First-principles data

Within r²SCAN+rVV10, rhombohedral MnCr2VTe6 (R3, No. 146) is found to have an occupation n_3d per Mn atom of 5.4, a Mn 3d-band center vs. EF (occupied states) of -3.66 eV, an occupation n_3d per Cr atom of 4.9, a Cr 3d-band center vs. EF (occupied states) of -2.32 eV, an occupation n_3d per V atom of 3.8 and a V 3d-band center vs. EF (occupied states) of -1.46 eV.

Within r2SCAN, Yb2AmTaO6 (P21/c) is found to have an occupation n_5d per Yb atom of 0.9, an Yb 5d-band center vs. EF (occupied states) of -5.87 eV, an occupation n_4f per Yb atom of 13.6, an Yb 4f-band center vs. EF (occupied states) of -0.65 eV, an occupation n_6d per Am atom of 1.0 and an Am 6d-band center vs. EF (occupied states) of -6.01 eV.

tetragonal TiNbRh2 (P4/mmm, No. 123) was studied in r2SCAN, where its occupation n_3d per Ti atom equals 2.8, its Ti 3d-band center vs. EF (occupied states) equals -3.05 eV, its occupation n_4d per Nb atom equals 4.1, its Nb 4d-band center vs. EF (occupied states) equals -2.30 eV, its occupation n_4d per Rh atom equals 8.2 and its Rh 4d-band center vs. EF (occupied states) equals -3.40 eV.

Within r2SCAN, monoclinic LaNiSn (C2/m, No. 12) is found to have an occupation n_5s per Sn atom of 1.4, a Sn 5s-band center vs. EF (occupied states) of -7.82 eV, an occupation n_5p per Sn atom of 2.9 and a Sn 5p-band center vs. EF (occupied states) of -2.67 eV.

hexagonal Sc2AgZn6 (P6/mmm, No. 191) was studied in r2SCAN, where its occupation n_3d per Sc atom equals 2.3, its Sc 3d-band center vs. EF (occupied states) equals -1.78 eV, its occupation n_4d per Ag atom equals 9.9, its Ag 4d-band center vs. EF (occupied states) equals -5.06 eV, its occupation n_3d per Zn atom equals 10 and its Zn 3d-band center vs. EF (occupied states) equals -7.53 eV.

monoclinic C14H20FNOS (P21, No. 4) was studied in r²SCAN+rVV10, where its occupation n_2p per C atom equals 2.9, its centroid of the occupied C 2p PDOS (E_VBM = 0) equals -4.85 eV, its occupation n_1s per H atom equals 0.7, its centroid of the occupied H 1s PDOS (E_VBM = 0) equals -5.06 eV, its occupation n_2p per O atom equals 4.8 and its centroid of the occupied O 2p PDOS (E_VBM = 0) equals -2.79 eV.

Within r²SCAN+rVV10, rhombohedral TiS2 (R-3m, No. 166) is found to have an occupation n_3d per Ti atom of 2.6, an occupation n_3p per S atom of 4.5 and a centroid of the occupied S 3p PDOS (E_VBM = 0) of -2.99 eV.

hexagonal Pd3Au3Ga2 (P-62m, No. 189) was studied in r2SCAN, where its occupation n_4d per Pd atom equals 9.3, its Pd 4d-band center vs. EF (occupied states) equals -3.13 eV, its occupation n_5d per Au atom equals 9.7, its Au 5d-band center vs. EF (occupied states) equals -4.31 eV, its occupation n_4s per Ga atom equals 1.2 and its Ga 4s-band center vs. EF (occupied states) equals -7.29 eV.

Within r2SCAN, hexagonal BaLuGe4N7 (P63mc, No. 186) is found to have an occupation n_4s per Ge atom of 0.8, a centroid of the occupied Ge 4s PDOS (E_VBM = 0) of -9.69 eV, an occupation n_4p per Ge atom of 1.2, a centroid of the occupied Ge 4p PDOS (E_VBM = 0) of -4.35 eV, an occupation n_2p per N atom of 4.3 and a centroid of the occupied N 2p PDOS (E_VBM = 0) of -2.80 eV.

orthorhombic Y3Cu2Ga3 (Cmcm, No. 63) was studied in r2SCAN, where its occupation n_4p per Ga atom equals 2.6 and its Ga 4p-band center vs. EF (occupied states) equals -2.00 eV.

Within r2SCAN, Sc6Ni13Ga4 (Im-3m) is found to have an occupation n_3d per Sc atom of 1.9, a Sc 3d-band center vs. EF (occupied states) of -2.45 eV, an occupation n_3d per Ni atom of 8.9, a Ni 3d-band center vs. EF (occupied states) of -2.23 eV, an occupation n_4s per Ga atom of 1.3 and a Ga 4s-band center vs. EF (occupied states) of -7.48 eV.

monoclinic Ti6CO3N2 (C2/m, No. 12) was studied in r2SCAN, where its occupation n_3d per Ti atom equals 2.6, its Ti 3d-band center vs. EF (occupied states) equals -3.62 eV, its occupation n_2p per C atom equals 3.4, its C 2p-band center vs. EF (occupied states) equals -4.34 eV, its occupation n_2p per O atom equals 5.0 and its O 2p-band center vs. EF (occupied states) equals -6.92 eV.

Within r2SCAN, Mg2PdAl3 (R-3m) is found to have an occupation n_4d per Pd atom of 9.4, a Pd 4d-band center vs. EF (occupied states) of -4.28 eV, an occupation n_3p per Al atom of 2.7 and an Al 3p-band center vs. EF (occupied states) of -3.78 eV.

Sn2MoO6 (P42/mnm) was studied in r²SCAN+U, where its occupation n_5s per Sn atom equals 0.6, its centroid of the occupied Sn 5s PDOS (E_VBM = 0) equals -7.80 eV, its occupation n_5p per Sn atom equals 0.9, its centroid of the occupied Sn 5p PDOS (E_VBM = 0) equals -5.35 eV, its occupation n_4d per Mo atom equals 3.7 and its centroid of the occupied Mo 4d PDOS (E_VBM = 0) equals -3.81 eV.

triclinic Li2AgPuBr8 (P-1, No. 2) was studied in r²SCAN+U, where its occupation n_4d per Ag atom equals 9.7, its centroid of the occupied Ag 4d PDOS (E_VBM = 0) equals -3.40 eV, its occupation n_6d per Pu atom equals 2.3, its occupation n_5f per Pu atom equals 4.9, its centroid of the occupied Pu 5f PDOS (E_VBM = 0) equals -2.59 eV and its occupation n_4p per Br atom equals 5.4.

Within r²SCAN+rVV10, tetragonal Ga2SbTe4 (P4/nnc, No. 126) is found to have an occupation n_4s per Ga atom of 1.2, a centroid of the occupied Ga 4s PDOS (E_VBM = 0) of -6.90 eV, an occupation n_4p per Ga atom of 1.9, an occupation n_5s per Sb atom of 1.9, a centroid of the occupied Sb 5s PDOS (E_VBM = 0) of -8.62 eV and an occupation n_5p per Sb atom of 2.8.

CaPd5In2 (Immm) was studied in r2SCAN, where its occupation n_4d per Pd atom equals 9.5, its Pd 4d-band center vs. EF (occupied states) equals -2.77 eV, its occupation n_5s per In atom equals 1.3, its In 5s-band center vs. EF (occupied states) equals -5.49 eV, its occupation n_5p per In atom equals 1.8 and its In 5p-band center vs. EF (occupied states) equals -3.12 eV.

Within r2SCAN, rhombohedral Ca2YNi9 (R-3m, No. 166) is found to have an occupation n_4d per Y atom of 2.3, an Y 4d-band center vs. EF (occupied states) of -2.86 eV, an occupation n_3d per Ni atom of 8.9 and a Ni 3d-band center vs. EF (occupied states) of -1.87 eV.

orthorhombic Sc2CoAgGa4 (Amm2, No. 38) was studied in r2SCAN, where its occupation n_3d per Sc atom equals 1.8, its Sc 3d-band center vs. EF (occupied states) equals -1.87 eV, its occupation n_3d per Co atom equals 8.0, its Co 3d-band center vs. EF (occupied states) equals -1.37 eV, its occupation n_4d per Ag atom equals 9.6 and its Ag 4d-band center vs. EF (occupied states) equals -6.08 eV.

triclinic C21H14ClFO2 (P-1, No. 2) was studied in r²SCAN+rVV10, where its occupation n_3p per Cl atom equals 5.1, its centroid of the occupied Cl 3p PDOS (E_VBM = 0) equals -3.05 eV, its occupation n_2p per F atom equals 5.3 and its centroid of the occupied F 2p PDOS (E_VBM = 0) equals -6.14 eV.

Hf3Ir2Ga3 (P-62m) was studied in r2SCAN, where its occupation n_4p per Ga atom equals 2.3 and its Ga 4p-band center vs. EF (occupied states) equals -3.20 eV.

MoMnRhSi (F-43m) was studied in r2SCAN, where its occupation n_4d per Mo atom equals 5.6, its Mo 4d-band center vs. EF (occupied states) equals -2.58 eV, its occupation n_3d per Mn atom equals 5.6, its Mn 3d-band center vs. EF (occupied states) equals -2.67 eV, its occupation n_4d per Rh atom equals 8.3 and its Rh 4d-band center vs. EF (occupied states) equals -3.32 eV.

Within r2SCAN, tetragonal MgZrPd6 (P4/mmm, No. 123) is found to have an occupation n_4d per Zr atom of 2.8, a Zr 4d-band center vs. EF (occupied states) of -2.95 eV, an occupation n_4d per Pd atom of 9.4 and a Pd 4d-band center vs. EF (occupied states) of -2.71 eV.

Within r²SCAN+rVV10, triclinic C10H12O4N2 (P-1, No. 2) is found to have an occupation n_2p per N atom of 4.1 and a centroid of the occupied N 2p PDOS (E_VBM = 0) of -5.29 eV.